Computed values

Formula & Symmetry & Method & Result \\
\hline
Ag$_{3}$RhCo$_{6}$ & P3m1 & PBEsol & density ρ 10.15 g/cc; average nearest-neighbor distance 2.503 Å; lattice constant a 2.628 Å; length of lattice vector c 21.36 Å; average distance from the Ag site to its 12 nearest neighbors 2.688 Å \\
AuPAs & P213 & PET-OMAD-S (machine-learned potential) & polycrystalline shear modulus in the Voigt-Reuss-Hill approximation 36.91 GPa; Hill Young's modulus E$_{H}$ 99.72 GPa; stiffness matrix element C11 170.3 GPa; stiffness matrix element C12 82.01 GPa; stiffness matrix element C44 32.75 GPa; Voigt-Reuss-Hill Poisson ratio ν$_{VRH}$ 0.351 \\
Ga2AlAsP2 & C2221 & r2SCAN & computed energy band gap 1.78 eV \\
Mo$_{7}$Ru & Im-3m & HSE06 & computed energy band gap 0.00 eV \\